According to PET-OMat-S (machine-learned potential), orthorhombic Ir3Ga2B (space group Pmm2) has a volume of 14 Å³/atom.

According to AFQMC, cubic Rb2SiH6 (space group Fm-3m) has a cohesive energy of 2.528 eV/atom.

At the DFT (r2SCAN) level, monoclinic Rb2OsO2F4 (space group C2/m) shows a formation energy of -2.2 eV/atom.

According to DFT-PBEsol, rhombohedral Cd4HgSe2Te3 (space group R3m) has a lowest optical phonon at the zone centre (negative if imaginary) of 17.93 cm⁻¹, a mean lattice thermal conductivity at 300 K of 1.928 W/(m K), a lattice thermal conductivity across the c axis at 300 K of 2.231 W/(m K) and a mean lattice thermal conductivity at 300 K with a single isotope of each element of 1.943 W/(m K).